Simulation summary

Crystal  Case  Functional  Remark  Activation barrier from reactants adsorbed at infinite separation [eV]
the reaction cyclo[C(CHCH3)CH(O)CHCHCH]* + O* → cyclo[C(CHCH2)CH(O)CHCHCH]* + OH* on Rh(100)  -  RPBE//rev-vdW-DF2  -  1.09
reaction Ru(C2H5)Cp(CO)2* + O* → Ru(C2H4)Cp(CO)2* + OH* on Ru(0001) precovered with 7.5 O per nm²  periodic surface cell of 1.59 square nanometres  RPBE//rev-vdW-DF2  an adsorbed state may be short-lived  2.30
Al(CH3)2* + CuI* -> Al(CH3)2I* + Cu* on Al/Cu-terminated θ CuAl2 (101)  -  RPBE//rev-vdW-DF2  -  0.31
the reaction cyclo[CH(O)CHCH2CH2CHCH]* + O* → cyclo[CH(O)CHCHCH2CHCH]* + OH* on Ir(100)  -  optB88-vdW//rev-vdW-DF2  the same calculation in rev-vdW-DF2 missed its lab check  1.18